DFT results

wurtzite AlN in P63mc, No. 186, pair made of Al-site Ge and the Al vacancy, charge -1, spin 1/2, about Cs symmetry, nucleus: Al with 4 N at 1.87 to 1.91 Å, 1.87 Å from the atom with the most spin / DD-PBE0 on HSE06 geometries / quadrupole coupling constant CQ(²⁷Al): 5.17 MHz / atomic spin population (Voronoi partitioning): 0.000 electrons
α-Al2O3 in R-3c, Si on Al's site next to Si on Al's site, charge -1, spin 1/2, about C3 symmetry, nucleus: Al with 6 O at 1.84 to 2.01 Å, 4.37 Å from the atom with the most spin, mean of 3 alike / DD-PBE0 on HSE06 geometries (remark: this charge is never the stable one) / quadrupole coupling constant CQ(²⁷Al): 3.16 MHz / atomic spin population (Voronoi partitioning): 0.002 electrons